First-principles data

With r²SCAN, we obtain for an O atom (bonded to 1 In, 1 Ga and 1 Zn; to 2 In, 1 Ga and 1 Zn without the defect; 3.94 Å from the defect) at an O vacancy (charge +2; the missing O was bonded to 3 In and 1 Ga; nearest metals In at 2.0 Å, In at 2.2 Å, Ga at 2.4 Å, In at 2.8 Å and Zn at 3.6 Å) in amorphous InGaZnO4 of low density (4.75 g/cm³) (remark: such values missed their lab check; a learned potential made the glass; includes a lasting rearrangement of the glass) a quadrupole coupling C_Q of ¹⁷O of 4.37 MHz and a field-gradient asymmetry η of 0.34. With r2SCAN ΔSCF on r2SCAN+rVV10 geometries, we obtain for a surface F atom (bonded to Al, and to Ti of the adsorbate; 0.2 Å below the adsorbate-free surface's top heavy atom; one of 2 alike) beside intact adsorbed TiCl4 on AlN(0001) slab with three F adatoms per four first-layer Al atoms (at a coverage of 1.00/nm²) (remark: its lab check passed, but had no case like this; the slab has an unscreened polarization field; the slab's own field lowers the top's lines by roughly 0.55 eV against the substrate's; a bond of the surface opens) a core-level F 1s binding energy (from the vacuum level of the adsorbate-free surface, calibrated to one measured line) of 692.25 eV. With r2SCAN+rVV10, we obtain for the band of the rock of CH3 bonded to N (the highest in wavenumber of 3 such; one mode per cell) at the reacting site after the step SiMe3* → SiMe2* + Me* (earlier: SiMe3(NMe2) dissociates at its bond to NMe2) on adsorbate-free Ir(111) (computational cell 1.0 nm² in area) (remark: such values missed their lab check in r2SCAN+rVV10; the product may have lower forms) a harmonic wavenumber of 1192 cm-1 and a harmonic wavenumber with D in place of H of 1049 cm-1. Calculations on a Ru dopant on an Al site in ordered AlSb0.5As0.5 (P-4m2) (chemically ordered alloy) with HSE06 yield an emission width at 300 K (electron capture at charge +1) of 0.24 eV. With HSE06 ΔSCF, we obtain for an O atom (bonded to 3 Ga at 1.96 to 2.02 Å and 1 In at 2.24 Å; 3.0 Å from the defect's centre; 6.3 Å into the amorphous InGa3Zn2O8 from the other interface) at interstitial O (charge -2; 6.5 Å into the amorphous InGa3Zn2O8 from the interface) in a stack of amorphous Al2O3 on amorphous InGa3Zn2O8 (remark: atoms' shifts narrowly missed their lab check; one small model of the interface; includes a wider rearrangement of the stack; atoms move off their sites) a core-level O 1s binding-energy shift (relative to the mean line inside the amorphous InGa3Zn2O8 without the defect) of -1.10 eV. Calculations on an O atom (bonded to 1 In, 1 Ga and 2 Zn; 2.90 Å from the defect) at an O vacancy holding one H (charge -1; as H on metal; the missing O was bonded to 3 In and 1 Zn; nearest metals In at 2.0 Å, Zn at 2.4 Å, In at 2.4 Å, In at 2.5 Å and Zn at 2.9 Å) in amorphous InGaZnO_x (In/Ga/Zn molar ratio 2/1/3) with r²SCAN (remark: not checked against measurements; a learned potential made the glass; metals trap two of the electrons, and in HSE06 such forms are almost never as stable as charge +1; includes a lasting rearrangement of the glass; without the cell's charged background, about 0.2 eV higher per unit of positive charge; with the core hole its sign may differ) yield an initial-state O 1s binding-energy shift (relative to its element's mean in the defect-free film) of 0.54 eV and an initial-state O 1s binding-energy shift (relative to the same atom without the defect) of -0.18 eV. Calculations on the reaction Ga(CH3)3(g) → Ga(CH3)2* + CH3* (dissociative adsorption; Ga(CH3)2 goes to the P atom and CH3 to the Ga atom) at two bonded surface atoms (bare Ga and bare P) on clean In0.5Ga0.5P(110) (1.36 nm² cell) with r2SCAN+rVV10 (remark: one random arrangement of the alloy) yield a zero-point correction to the adsorption energy before reaction of 0.04 eV. With ωB97M-V/C-PCM//B3LYP-D4, we obtain for anionic HF2⁻ cleavage of the Si–O bond in Si(CH3)2–O of the cyclic organosilicate low-k model Si(CH3)2O(SiH2O)3, aqueous (3 added explicit waters, c(etchant) = 1 mol/L, along the associative path) (remark: this method missed its lab check; in ωB97M-V/SMD it lies below a neighboring minimum, so is no barrier from that side) a Gibbs energy of the second transition state relative to the separated reactants (Si-O breaks and H transfer, 25 °C) of 73.4 kJ/mol. With LDA, we obtain for Sc-substituted polar orthorhombic HfO2 with Sc on 6.25% of cation sites and 1.56% of the O sites vacant to compensate it (ε = 0% (biaxial), (001) film, Hf30Sc2O63 SQS supercell, uniform P reversal along the tetragonal-mediated path) (remark: the same calculation in r2SCAN+rVV10 missed its lab check; real films switch at far lower fields) an intrinsic coercive field from the path's steepest slope (forward) of 15.1 MV/cm and an intrinsic coercive field from the path's steepest slope (backward) of 14.6 MV/cm. With BEEF-vdW on rev-vdW-DF2 geometries, we obtain for an ordered monolayer of the thiol C8H18S (R-SH → RS* + ½ H2, R = octyl) on bare Ni(111) substrate (molecules packed at 5.5 per nm², 2 to a cell) (remark: this kind of calculation missed its lab check; such changes were mostly too negative) a change in work function on coating of -1.63 eV. With r²SCAN, we obtain for the 180° domain wall on (110) in polar orthorhombic (Pca21) Zr0.75Hf0.25O2 (with the tetragonal pattern kept and the polar layers shifted by half a cell, cations ordered with one Hf in each 12-atom cell) (remark: not checked against measurements) a change in polarization across the wall (with oxygen staying in its cation tetrahedron) of 103.6 μC/cm². Calculations on CH4 adsorbed on fluorinated hexagonal La2O3(0001), with 15.0 F per nm² (coverage 0.83 per nm², intact) with r2SCAN+rVV10 (remark: one of several forms of this termination; the surface is metastable, as it has a lower form) yield a net Bader charge on the adsorbate of 0.02 e and a vacuum level shift on adsorption of -0.26 eV.